crystal & space group & case & method & remark & result \\
\hline
CsGaBiH & P3m1, trigonal & neutral interstitial H, 36 atoms/cell & r²SCAN & doubtful & cell spin magnetic moment 0.250 μB; largest atomic spin magnetic moment 0.053 μB \\
Ga$_3$AlP$_3$Sb & P3m1, trigonal & Ni-on-Al substitution (next to 3 P and 1 Sb), on 1 of 6 sublattice sites & PBEsol & doubtful: the moment doesn't fit the electron count, so bands are partly filled on this k-mesh & cell spin magnetic moment 0.750 μB; largest atomic spin magnetic moment 0.366 μB \\
Gd$_3$SbO$_7$ & Cmcm, orthorhombic & N-on-O substitution (site 1 of 4), on 1 of 28 sublattice sites & r²SCAN & - & cell spin magnetic moment 85 μB; largest atomic spin magnetic moment 6.933 μB \\
ScAl$_5$N$_6$ & P3m1, trigonal & neutral Al-site vacancy (site 3 of 5), 48 atoms/cell & Hartree-Fock & - & cell spin magnetic moment 3 μB; largest atomic spin magnetic moment 0.745 μB \\
TaVPt$_{14}$ & P4/mmm, tetragonal & neutral vanadium on the Pt site (site 1 of 5), 32 atoms/cell & r²SCAN & doubtful: the cells may be in different spin or electronic states, so their differences needn't come from the stated change & cell spin magnetic moment 3.779 μB \\
GST-124 & R3m, rhombohedral & W-on-Sb substitution (site 2 of 2), on 1 of 8 sublattice sites & rVV10 & - & cell spin magnetic moment 3 μB; largest atomic spin magnetic moment 1.735 μB \\
Cs$_2$Ag$_2$TiS$_4$ & P4$_2$/mcm, tetragonal & Nb-on-Ti substitution, on 1 of 4 sublattice sites & SCAN+rVV10 & - & cell spin magnetic moment 1.001 μB; largest atomic spin magnetic moment 0.646 μB \\
Ruddlesden-Popper Ba$_2$ZrO$_4$ & - & Na-on-Ba substitution, on 1 of 10 sublattice sites & r²SCAN & doubtful & cell spin magnetic moment 1 μB \\
Cu$_2$CrSe$_4$ & - & Bi-on-Cu substitution in a sheet, on 1 of 8 sublattice sites & LDA & - & cell spin magnetic moment 2 μB; largest atomic spin magnetic moment 0.913 μB \\
MgAg2SnS4 & P-42m & As substituting for S, 1 in 16 & PBEsol & doubtful: the moment doesn't fit the electron count, so bands are partly filled on this k-mesh & cell spin magnetic moment 0.824 μB; largest atomic spin magnetic moment 0.206 μB \\
Mg$_2$Zn$_5$O$_7$ & R$\bar{3}$m, rhombohedral & Al-on-Zn substitution (site 2 of 3), x_Al = 20% & HSE06 & doubtful & cell spin magnetic moment 0.125 μB; largest atomic spin magnetic moment 0.046 μB \\
Ca$_4$IrO$_6$ & R$\bar{3}$c, rhombohedral & Mg-on-Ca substitution (6-fold site), on 1 of 16 sublattice sites & LAK & - & cell spin magnetic moment 4 μB; largest atomic spin magnetic moment 0.648 μB \\
NbTeBr$_3$ & P2/c, monoclinic & neutral Br-site vacancy (site 1 of 3), 40 atoms/cell & PBEsol & - & cell spin magnetic moment 0.995 μB; largest atomic spin magnetic moment 0.666 μB \\
Zn$_2$In$_2$S$_5$ & - & neutral Zn-site vacancy (site 2 of 2) in a sheet, 36 atoms/cell & r²SCAN & doubtful: the moment doesn't fit the electron count, so bands are partly filled on this k-mesh & cell spin magnetic moment 1.556 μB; largest atomic spin magnetic moment 0.453 μB \\
antiperovskite Ca3SnO & Pm-3m & Sb substituting for Sn, 1 in 8 & r2SCAN+D3(BJ) & doubtful & cell spin magnetic moment 0.250 μB; largest atomic spin magnetic moment 0.006 μB \\
ScTlIn2Cl6 & R3 & Mg substituting for Tl, 1 in 4 & PBEsol & - & cell spin magnetic moment 1 μB; largest atomic spin magnetic moment 0.214 μB \\
magnesium diiodide & P3m1, trigonal & Se-on-I substitution (site 3 of 6), on 1 of 24 sublattice sites & SCAN+rVV10 & - & cell spin magnetic moment 1.001 μB; largest atomic spin magnetic moment 0.456 μB \\
CuSeO4 & C2/c & neutral He interstitial, 36-atom cell & r²SCAN & - & cell spin magnetic moment 6 μB; largest atomic spin magnetic moment 0.697 μB \\
WV2O6 & P42/mnm & Ga substituting for V, 1 in 8 & HSE03 & - & cell spin magnetic moment 14 μB; largest atomic spin magnetic moment 1.624 μB \\
Ga$_2$Al$_2$P$_3$Sb & C2, monoclinic & neutral P on the Al site, 32 atoms/cell & TPSS & - & cell spin magnetic moment 0.000 μB; largest atomic spin magnetic moment 0.000 μB \\
lithium niobite & P6$_3$/mmc, hexagonal & Ir-on-Li substitution, x_Ir = 5.56% & BLYP & - & cell spin magnetic moment 2 μB; largest atomic spin magnetic moment 1.375 μB \\
AlPSe$_3$ & C2/m, monoclinic & neutral Se on the P site, 30 atoms/cell & r²SCAN & doubtful: the run may have ended in a false, metastable or unconverged electronic or spin state & cell spin magnetic moment 0.000 μB; largest atomic spin magnetic moment 0.000 μB \\
Pt$_5$Ni$_3$ & P4/mmm, tetragonal & Zn-on-Ni substitution (site 1 of 2), x_Zn = 16.7% & r²SCAN & doubtful & cell spin magnetic moment 7.42 μB \\
calcium fluosilicate & Fm$\bar{3}$m, cubic & neutral Ca-site vacancy, 32 atoms/cell & r²SCAN & - & cell spin magnetic moment 2 μB; largest atomic spin magnetic moment 0.205 μB \\